Computed values

compound & space group & system & method & remark & result \\
\hline
Si(100) (2×1) reconstructed surface with every dimer atom capped by one H & - & reaction MoO2Cl2 → MoO2Cl* + Cl* (opening one of the surface's Si-Si bonds), 1.18 nm² supercell & optB88-vdW//r2SCAN+rVV10 & r2SCAN+rVV10 missed its lab check on barriers; a lower path may exist; a spin crossing wasn't calculated; other bonds change too & saddle-point energy relative to the isolated reactants 0.65 eV; greatest barrier out of a local minimum on the reaction path 1.48 eV \\
zinc-blende aluminum monophosphide & F-43m & Zr incorporated on the Al sublattice, charge state +1 & HSE06 & from a small supercell, whose images affect the defect strongly & nearest-neighbor Zr–P distance (4 P atoms) 2.51 Å; Zr–P bond-stretching force constant (4 nearest P neighbours) 9.1 eV/Å² \\